Computed values

## Si(100)-(2×1), with one OH and one H on each dimer, and every OH on the same side of the row, O atom (in a molecule with no bond to the surface; bonded to H and C; donating an H bond to O) of intact adsorbed CF3COOH, coverage 0.85 per nm²
HSE06 ΔSCF on r2SCAN+rVV10 geometries results
remark: the surface is metastable, as it has a lower form; at best metastable, as a reacted form is lower; less sure, as electrons probably drifted into a level that the hole pulls down
O 1s core-level binding energy (CLBE, from the surface's pre-adsorption vacuum level, aligned to one measured peak): 538.66 eV

## In_Hf near the a-HfO2/a-In3GaZn2O8 interface, 1.2 Å into the amorphous HfO2 from interface 2, at a site bonded to 6 O
HSE06 results
remark: one site in one model
total spin magnetic moment (q = -1): 0.00 μB
shortest bond length of the In atom, to O, charge state -1: 2.104 angstrom
Q(In) from IAO analysis, charge state -1: 1.14 e

## tetragonal (P42/nmc) HfO2 co-doped with 3.12 at.% Ba and 3.12 at.% Mo (cation basis), stress-free, one quasi-random Hf30BaMoO64 cell
PBEsol results
remark: the same calculation in r2SCAN+rVV10 missed its lab check
energy relative to the polar o-phase (Pca2_1): 35.0 meV per formula unit

## transition state of the gas-phase ligand exchange Pt(CH3)2(cod) + SiH2Cl2 → PtH(CH3)(cod) + SiHCl2CH3, singlet path, step 2 of 2; cod: 1,5-cyclooctadiene
ωB97X-D3(BJ) results
Pt-C bond length (bond that breaks during the reaction): 2.32 angstrom
Mayer bond order of the reaction's scissile Pt–C bond: 0.35
Si-H bond length (bond that breaks during the reaction): 3.25 angstrom
Mayer bond order of the reaction's scissile Si–H bond: 0.03
Pt-H internuclear distance for the bond formed in going from reactants to products: 1.57 angstrom
bond order (Mayer) of the Pt–H bond formed on going from reactants to products: 0.83

## the reaction SiH4* + F* → SiH3* + HF* on Si-terminated tetragonal WSi2(112) precovered with 16.9 F per nm², 1.24 nm² cell
optB88-vdW//rev-vdW-DF2 results
remark: the same calculation in rev-vdW-DF2 missed its lab check on clean surfaces' barriers; the surface itself rearranges; the layer rearranges into a higher form than its reference, and a lower one may exist; the layer has a lower arrangement that the search missed; may include a further rebuilding of the surface
reverse reaction barrier with respect to separately adsorbed products: 1.52 eV

## α-cristobalite SiO2(101) with 4.9 single silanols per nm², then modified (added HCl: 1.2 per nm²), recoil ejection of H2O from the surface, kick along the outward normal to the group H2O as a whole, which has 1 O-Si bond to the surface and whose O lies 1.40 Å below the highest atom, 1.63 nm² cell at 0 K, one trajectory after a recoil of 7.274 eV
r2SCAN molecular dynamics results
remark: may be off, as the trajectory didn't conserve energy well
normal component of the H2O kinetic energy after 6.38 fs: 5.07 eV
normal component of the H2O kinetic energy after 13.99 fs: 2.86 eV
normal component of the H2O kinetic energy after 24.44 fs: 1.53 eV
normal component of the H2O kinetic energy after 39.95 fs: 0.87 eV
normal component of the H2O kinetic energy after 56.24 fs: 0.65 eV
normal component of the H2O kinetic energy after 76.67 fs: 0.52 eV

## Zr-O bond-breaking reaction in aqueous etching of Zr silicate by the F⁻ ion (cluster model Zr(OH)3-OSi(OH)3), 3 further explicit waters, etchant at 1 mol/L, a path on which the metal first binds the new group
ωB97M-V/C-PCM//B3LYP-D4 results
remark: this method missed its lab check; includes the metal's uptake of water; the metal may hold too few waters; forms with a further bridge, which can be much lower, were left out
Gibbs free energy change from the separated reactants to the product complex at 25 °C: -73.8 kJ/mol

## monoanion [Mn(C2H5O7P2)(H2O)4]⁻ in water solution, octahedral, sextet, ligand bound by 2 phosphoryl O, protonated at alcohol O and phosphoryl O; ligand, in any protonation state: 1-hydroxyethane-1,1-diphosphonate
ωB97M-V/SMD//B3LYP-D4 with 12 explicit outer waters results
net intrinsic atomic orbital charge of the outer-sphere water molecules: -0.27 e

## wurtzite-phase Zn0.67Mg0.33O (0001) layer between two grounded Al-terminated NiAl (001) contacts, 8 cation planes thick, ordered alloy with zigzag chains of the rarer cation, CsCl-type NiAl strained to fit the film, single domain
LDA on r2SCAN+rVV10 geometries results
remark: the same calculation in r2SCAN+rVV10 missed its lab check; an interface reacted; sensitive to the k-mesh; carriers spilled into the film in r2SCAN+rVV10, so barriers and fields reflect a pinned band edge, not the interface; includes any change in the interface's bonding
change in electron barrier height on polarisation reversal (pointing away from the electrode minus towards it): -0.30 eV

## monoclinic zirconium(IV) oxide, Mn-for-Zr substitution (Mn_Zr), net spin 4 μB at charge -1 and 5 μB at charge -2
HSE06 results
(−1/−2) level relative to the valence band maximum: 2.76 eV
(−1/−2) level's depth below the conduction band minimum: 2.53 eV

## homogeneous gas-phase protolytic reaction between Sn(NH2)Cl3 and NH3 producing Sn(NH2)2Cl2 and HCl
ωB97M-V//ωB97X-D3(BJ) results
remark: this method missed its lab check on activation energies; the saddle lies below the separated products
ΔH‡ (298 K, singlet path, vs. separated reactants): 40.8 kJ/mol

## single Zn_N substitutional defect in the first atomic layer of TiN(100), Zn relaxes off the site
rev-vdW-DF2 results
remark: run without spin, though it may be magnetic
Zn height above the topmost atoms of the clean surface: 1.50 angstrom
deviation of the zinc atom from the regular lattice position: 1.50 angstrom
shortest Zn–Ti distance: 2.77 angstrom
shortest Zn–N distance: 3.35 angstrom
partial charge on Zn from Bader analysis: -0.51 e
maximum atomic displacement d_max in the host: 0.14 angstrom

## β-trisilicon tetranitride (space group P6_3/m, No. 176), Mg-for-Si substitution complexed with Si on the N site (Mg_Si–Si_N), on the N site with 3 Si neighbours at a mean 1.74 Å, net spin 0 μB at charge -1 and 1 μB at charge -2, in a metastable form at charge -1
HSE06 results
remark: from an extrapolated curve; such barriers missed their lab check, and real ones can be far lower
classical barrier for electron capture at charge state -1 (configuration-coordinate diagram): 0.03 eV

## CoCp2 adsorbed on Al/Co-terminated CoAl(110)
r2SCAN+rVV10//rev-vdW-DF2 results
remark: the same calculation in rev-vdW-DF2 missed its lab check on binding energies; the program warned about an electronic state; the slab's lower magnetic state isn't used
harmonic Gibbs free energy of adsorption at 10 Pa and 200 °C: -0.06 eV

## Si0.5Ge0.5(100)-(2×1), with one H on each dimer atom, then modified (added O: 0.8 per nm²), recoil ejection of SiH from the surface, kick along the outward normal to the group SiH as a whole, which has 1 Si-Si, 1 Si-Ge and 1 Si-O bonds to the surface and whose Si lies 1.38 Å below the highest atom, 1.22 nm² cell at 0 K, one trajectory after a recoil of 11.85 eV
r2SCAN molecular dynamics results
attractive force drawing SiH back to the surface after 6.12 fs: 4.80 eV/Å
attractive force drawing SiH back to the surface after 12.2 fs: 6.32 eV/Å
attractive force drawing SiH back to the surface after 20.71 fs: 4.37 eV/Å
attractive force drawing SiH back to the surface after 29.8 fs: 2.86 eV/Å
attractive force drawing SiH back to the surface after 42.01 fs: 1.63 eV/Å
attractive force drawing SiH back to the surface after 57.04 fs: 0.99 eV/Å

## third intermediate in the aqueous cleavage of the Si-O bond of SiF3-OAl(OH)2(H2O) (a cluster model of a silicate of Al) by H3PO4, 3 further explicit waters, etchant at 1 mol/L, associative path; at this point: adduct
B3LYP-D4/C-PCM results
silicon–oxygen separation along the bond to the leaving group: 1.821 angstrom